Formula & Space group & System & Functional & Remark & Result \\
\hline
Mg5Sc4 & I4/mmm & - & DFT (LDA) & - & electronic density of states near the Fermi level (within about 0.4 eV) 0.971 states/eV per atom \\
HfCo$_6$Ge$_4$Si$_2$ & P312 & Ge-site Ga ($\mathrm{Ga_{Ge}}$) (site 1 of 3), 1 out of 12 & DFT (LDA) & doubtful: the cells may differ in a second way, such as a distortion that only some of them made, so their differences needn't come from the stated change & electronic density of states near the Fermi level (within about 0.4 eV) 0.631 states/eV per atom \\
Ti$_4$RuNi$_3$ & P4/mmm & Ru-site Mo ($\mathrm{Mo_{Ru}}$), 1 out of 4 & HISS & - & electronic density of states near the Fermi level (within about 0.4 eV) 0.722 states/eV per atom \\
VW & Pm-3m & neutral B interstitial defect ($\mathrm{B_{i}}$), simulation box of 32 atoms & DFT (LDA) & - & electronic density of states near the Fermi level (within about 0.4 eV) 0.796 states/eV per atom \\
SrAg$_3$Al$_2$ & Cmcm & neutral N interstitial defect ($\mathrm{N_{i}}$), simulation box of 24 atoms & hybrid DFT (HSE06) & - & electronic density of states near the Fermi level (within about 0.4 eV) 0.288 states/eV per atom \\
SrPt3 & C2/m & Ag substituting for Pt (site 2 of 3), 1 in 27 & DFT (r2SCAN) & - & electronic density of states near the Fermi level (within about 0.4 eV) 0.529 states/eV per atom \\
TaRuCu & I4mm & Pt substituting for Ru, 1 in 9 & DFT (LDA) & - & electronic density of states near the Fermi level (within about 0.4 eV) 0.656 states/eV per atom \\
TaNbC & P3m1 & Nb-site vanadium, 25% V-doped & DFT (LDA) & - & electronic density of states near the Fermi level (within about 0.4 eV) 0.436 states/eV per atom \\
Ta$_3$Nb$_2$Au & P4/mmm & neutral Au vacancy ($\mathrm{V_{Au}}$), simulation box of 24 atoms & HISS & - & electronic density of states near the Fermi level (within about 0.4 eV) 0.767 states/eV per atom \\
Sr$_3$LaAg$_2$Zn$_2$ & Cm & - & DFT (r2SCAN) & - & electronic density of states near the Fermi level (within about 0.4 eV) 0.833 states/eV per atom; polycrystalline shear modulus in the Voigt-Reuss-Hill approximation 9.32 GPa; Young's modulus E in the Hill approximation 25.45 GPa; highest Gamma-point phonon wavenumber of the calculated cell 130.0 1/cm; ν$_H$ 0.365; polycrystalline longitudinal sound velocity 2.931 km s⁻¹ \\
Mn & P6$_3$/mmc & neutral Mn self-interstitial ($\mathrm{Mn_{i}}$), simulation box of 36 atoms & DFT (r2SCAN) & - & electronic density of states near the Fermi level (within about 0.4 eV) 1.179 states/eV per atom \\
MoPt$_4$ & I4/mmm & Pt-site Ag ($\mathrm{Ag_{Pt}}$) (next to 12 Pt), 5% Ag-doped & DFT-PBEsol & - & electronic density of states near the Fermi level (within about 0.4 eV) 0.922 states/eV per atom \\
MgRu$_4$FeGa$_2$ & P4/mmm & - & optPBE-vdW & not the ground state & electronic density of states near the Fermi level (within about 0.4 eV) 0.834 states/eV per atom; spin polarization around the Fermi energy 7.56 %; maximum site-projected spin moment 2.259 μ_B \\
Ta$_2$NbWSe$_8$ & Pmm2 & Se-site Bi ($\mathrm{Bi_{Se}}$) (next to 1 Ta and 2 W), 1 out of 16 & r2SCAN-L & - & electronic density of states near the Fermi level (within about 0.4 eV) 0.576 states/eV per atom \\
Sn3Te2S2 & P-1 & - & DFT (LDA) & - & electronic density of states near the Fermi level (within about 0.4 eV) 0.379 states/eV per atom \\
AlB$_2$N$_2$P & P3m1 & P-site C ($\mathrm{C_{P}}$) (3-fold site), 25% C-doped & DFT (LDA) & - & electronic density of states near the Fermi level (within about 0.4 eV) 0.082 states/eV per atom \\
Pd$_3$Te$_2$ & R32 & - & DFT-PBEsol & - & electronic density of states near the Fermi level (within about 0.4 eV) 0.364 states/eV per atom \\
Re2Pd5Cu & I4/mmm & - & DFT (r2SCAN) & - & electronic density of states near the Fermi level (within about 0.4 eV) 0.858 states/eV per atom; spin polarization around the Fermi energy 2.96 %; maximum site-projected spin moment 2.159 μ_B \\
B2 PdAl & Pm-3m & Pd-site Hf ($\mathrm{Hf_{Pd}}$), 6.25% Hf-doped & hybrid DFT (HSE06) & - & electronic density of states near the Fermi level (within about 0.4 eV) 0.337 states/eV per atom \\
Ta$_2$MoVS$_8$ & Pmm2 & neutral H interstitial defect ($\mathrm{H_{i}}$), simulation box of 24 atoms & r2SCAN+D3(BJ) & - & electronic density of states near the Fermi level (within about 0.4 eV) 0.353 states/eV per atom; spin polarization around the Fermi energy -9.39 %; total spin moment per cell 2.934 μ_B; maximum site-projected spin moment 0.905 μ_B \\
NbPd5Ag2 & Fmmm & - & DFT (r2SCAN) & - & electronic density of states near the Fermi level (within about 0.4 eV) 0.447 states/eV per atom \\
PdNb$_2$Se$_6$ & C2/m & - & DFT (r2SCAN) & - & electronic density of states near the Fermi level (within about 0.4 eV) 0.181 states/eV per atom \\
Ca$_5$Cu$_2$Cd & Fmmm & Ca-site La ($\mathrm{La_{Ca}}$) (9-fold site), 1 out of 20 & r2SCAN+SOC & - & electronic density of states near the Fermi level (within about 0.4 eV) 0.717 states/eV per atom \\
Ni$_4$Cu$_3$Al & Pmm2 & neutral Ni-on-Al antisite defect ($\mathrm{Ni_{Al}}$), simulation box of 32 atoms & HSEsol & - & electronic density of states near the Fermi level (within about 0.4 eV) 0.498 states/eV per atom \\
Ta2WMoSe8 & P1 & neutral W-on-Se antisite (site 5 of 8), 24-atom cell & DFT (LDA) & - & electronic density of states near the Fermi level (within about 0.4 eV) 0.353 states/eV per atom \\
Sc$_3$Ru$_2$Ni & P4/mmm & - & HISS & - & electronic density of states near the Fermi level (within about 0.4 eV) 0.366 states/eV per atom \\
Zr$_3$AgZn$_2$ & P4/mmm & neutral Zn vacancy ($\mathrm{V_{Zn}}$), simulation box of 24 atoms & BEEF-vdW & - & electronic density of states near the Fermi level (within about 0.4 eV) 0.870 states/eV per atom \\
HfAgGe2 & P4/nmm & Sn substituting for Ge (next to 4 Ge and 4 Hf), 1 in 16 & HISS & - & electronic density of states near the Fermi level (within about 0.4 eV) 0.320 states/eV per atom \\
NbW3S7Se & Cm & Sb substituting for S (site 4 of 7), 1 in 14 & r2SCAN-L & - & electronic density of states near the Fermi level (within about 0.4 eV) 0.288 states/eV per atom \\
MgY$_3$Zn$_4$ & R-3m & neutral Y-on-Zn antisite defect ($\mathrm{Y_{Zn}}$) (14-fold site), simulation box of 32 atoms & DFT (r2SCAN) & - & electronic density of states near the Fermi level (within about 0.4 eV) 0.642 states/eV per atom \\
SnW$_3$Se$_8$ & P-3m1 & - & HLE17 & - & electronic density of states near the Fermi level (within about 0.4 eV) 0.649 states/eV per atom \\
Ti3AuN2 & P6_3/mmc, #194 & neutral Au vacancy (V_Au), cell size N_atoms = 48 & DFT-PBEsol & - & electronic density of states near the Fermi level (within about 0.4 eV) 0.593 states/eV per atom \\